Computed values

Calculations on cleavage fracture on (101) planes in Al3V in #139 (D022 structure, cut between atomic planes 0.85 Å apart, with Al outermost on both sides) with RPBE on rescaled r2SCAN geometries (remark: not checked against measurements; may be of another magnetic state) yield a relaxed work of separation W_sep in the 1×1 surface cell (both surfaces combined) of 3.74 J m⁻², a rigid W_sep (both faces together, unrelaxed) of 3.79 J m⁻² and an ideal cleavage strength (rigid separation, estimated at the opening where the r2SCAN stress peaks) of 23.3 GPa.

Calculations on cleavage fracture on (10-10) planes in CdSe in #186 (wurtzite structure, cut between atomic planes 2.50 Å apart, with Cd and Se outermost on both sides) with HSE06 on r2SCAN geometries (remark: not checked against measurements) yield a relaxed work of separation W_sep in the 1×1 surface cell (both surfaces combined) of 0.575 J m⁻².